Crystal & System & Method & Remark & ΔE$_{B}$(In 1s, initial state) with respect to the pristine-film In average [eV] & Initial-state ΔBE(In 1s) vs. the same atom without the defect [eV] \\
\hline
low-density a-InGaZnO$_{4}$ model with ρ = 5.24 g·cm⁻³ & In atom (bonded to 6 O; 2.80 Å from the defect) at interstitial H (charge +1; as a hydroxyl; nearest metals Zn at 2.4 Å, Zn at 2.4 Å, In at 2.7 Å, In at 2.7 Å and In at 2.7 Å) & r2SCAN & not checked against measurements; a learned potential made the glass; without the cell's charged background, about 0.2 eV higher per unit of positive charge; with the core hole its sign may differ & 0.14 & 0.45 \\
In-Ga-Zn oxide (amorphous, 2:1:2 metal atomic ratio) & In atom (bonded to 6 O; 3.91 Å from the defect) at an O vacancy holding two H (charge +2; as one H on metal and a hydroxyl; the missing O was bonded to 3 In and 1 Ga; nearest metals Ga at 1.8 Å, In at 2.3 Å, In at 2.5 Å, In at 2.5 Å and Ga at 3.6 Å) & r2SCAN & not checked against measurements; a learned potential made the glass; without the cell's charged background, about 0.2 eV higher per unit of positive charge; with the core hole its sign may differ & -0.48 & 0.07 \\
In-Ga-Zn oxide (amorphous, 1:2:1 metal atomic ratio) & In atom (bonded to 6 O; 3.59 Å from the defect) at interstitial H (charge -1; as a hydroxyl; nearest metals Ga at 2.5 Å, Ga at 2.6 Å, Ga at 2.6 Å, In at 2.7 Å and Ga at 3.4 Å) & r2SCAN & not checked against measurements; a learned potential made the glass; metals trap two of the electrons, and in HSE06 such forms are almost never as stable as charge +1; includes a lasting rearrangement of the glass; without the cell's charged background, about 0.2 eV higher per unit of positive charge; with the core hole its sign may differ & -0.17 & -0.03 \\
amorphous In-Ga oxide (In:Ga = 2:1) & In atom (with a share of the trapped electrons; neighbours O at 2.08, 2.12 and 2.22 Å; nearest metal In at 2.79 Å; 1.71 Å from the defect) at an O vacancy (charge 0; the missing O was bonded to 3 In and 1 Ga; nearest metals In at 1.7 Å, In at 2.0 Å, Ga at 2.2 Å, In at 2.7 Å and Ga at 3.3 Å) & r2SCAN & not checked against measurements; a learned potential made the glass; includes a lasting rearrangement of the glass; with the core hole its sign may differ & 0.49 & 0.15 \\
In-Ga-Zn oxide (amorphous, 4:2:3 metal atomic ratio) & In atom (bonded to 5 O; to 6 O without the defect; 2.46 Å from the defect) at an O vacancy (charge +2; the missing O was bonded to 2 In and 2 Zn; nearest metals Zn at 2.3 Å, In at 2.5 Å, Zn at 2.6 Å, In at 3.1 Å and In at 3.3 Å) & r2SCAN & not checked against measurements; a learned potential made the glass; without the cell's charged background, about 0.2 eV higher per unit of positive charge; with the core hole its sign may differ & 0.60 & 0.46 \\
amorphous In-Ga-Zn oxide (In:Ga:Zn = 4:1:1) & In atom (bonded to 6 O; 3.77 Å from the defect) (the lower in shift of 2 such) at an O vacancy (charge +2; the missing O was bonded to 2 In, 1 Ga and 1 Zn; nearest metals Ga at 2.3 Å, In at 2.3 Å, In at 2.5 Å, Zn at 2.7 Å and In at 3.6 Å) & r2SCAN & not checked against measurements; a learned potential made the glass; includes a lasting rearrangement of the glass; without the cell's charged background, about 0.2 eV higher per unit of positive charge; with the core hole its sign may differ & -0.05 & 0.03 \\
amorphous InZnO_x (In/Zn = 5/1) & In atom (bonded to 6 O; 3.91 Å from the defect) (the lower in shift of 2 such) at an O vacancy holding two H (charge 0; as two H on metals; the missing O was bonded to 4 In and 1 Zn; nearest metals Zn at 1.7 Å, In at 2.4 Å, In at 2.6 Å, In at 2.7 Å and In at 2.7 Å) & r2SCAN & not checked against measurements; a learned potential made the glass; with the core hole its sign may differ & -0.32 & -0.16 \\
amorphous In2O3 & In atom (bonded to 7 O; to 6 O without the defect; 3.66 Å from the defect) at an O vacancy (charge 0; the missing O was bonded to 4 In; nearest metals In at 1.6 Å, In at 1.8 Å, In at 2.4 Å, In at 2.5 Å and In at 3.7 Å) & r2SCAN & not checked against measurements; a learned potential made the glass; with the core hole its sign may differ & 0.25 & -0.02 \\
In-Ga-Zn oxide (amorphous, 5:1:6 metal atomic ratio) & In atom (bonded to 4 O; to 5 O without the defect; 3.24 Å from the defect) at an O vacancy (charge +2; the missing O was bonded to 3 In; nearest metals In at 2.3 Å, In at 2.5 Å, In at 3.0 Å, In at 3.2 Å and In at 3.3 Å) & r2SCAN & not checked against measurements; a learned potential made the glass; includes a lasting rearrangement of the glass; without the cell's charged background, about 0.2 eV higher per unit of positive charge; with the core hole its sign may differ & 0.48 & 0.57 \\
amorphous InGaO_x (In/Ga = 3/1) & In atom (neighbours O at 2.15, 2.18, 2.23, 2.24, 2.27 and 2.36 Å; nearest metal Ga at 3.22 Å; 2.99 Å from the defect) at interstitial H (charge +1; as a hydroxyl; nearest metals In at 2.6 Å, In at 2.7 Å, In at 2.8 Å, In at 2.9 Å and In at 3.0 Å) & r2SCAN & not checked against measurements; a learned potential made the glass; includes a lasting rearrangement of the glass; without the cell's charged background, about 0.2 eV higher per unit of positive charge; with the core hole its sign may differ & 0.63 & 0.22 \\
amorphous In-Ga-Zn oxide (In:Ga:Zn = 2:2:1) & In atom (bonded to 5 O and 1 H; to 5 O without the defect; 2.11 Å from the defect) at interstitial H (charge -1; as H on metal; nearest metals Zn at 1.6 Å, In at 2.1 Å, Ga at 2.7 Å, In at 2.8 Å and In at 3.3 Å) & r2SCAN & not checked against measurements; a learned potential made the glass; usually not the lowest form at this charge; includes a lasting rearrangement of the glass; without the cell's charged background, about 0.2 eV higher per unit of positive charge; with the core hole its sign may differ & 0.23 & 0.19 \\
amorphous In-Ga-Zn oxide (In:Ga:Zn = 3:1:1) & In atom (bonded to 4 O and 1 H; to 5 O without the defect; 1.87 Å from the defect) at an O vacancy holding two H (charge 0; as two H on metals; the missing O was bonded to 3 In; nearest metals In at 2.0 Å, In at 2.2 Å, In at 2.5 Å, Zn at 2.6 Å and In at 3.6 Å) & r2SCAN & not checked against measurements; a learned potential made the glass; with the core hole its sign may differ & 0.55 & 0.45 \\